Calculated properties

| Crystal | System | Method | Remark | Oxygen 1s ionisation energy referred to the adsorbate-free surface's vacuum level after calibration against a single measured line [eV] | O 1s BE shift from the substrate signal [eV] |
|---|---|---|---|---|---|
| α-cristobalite SiO2(101) with 4.9 single silanols per nm² | surface O atom (bonded to Si; accepting an H bond from N, accepting an H bond from O; 0.4 Å below the adsorbate-free surface's top heavy atom) beside reacted Sn(iPr)(NMe2)3 (turned into C9H27N3Sn (with H2 from the slab, on O)), coverage 0.61 per nm² | HSE06 ΔSCF on r²SCAN+rVV10 geometries | its lab check passed, but had no case like this; other products may be lower | 535.18 | -2.77 |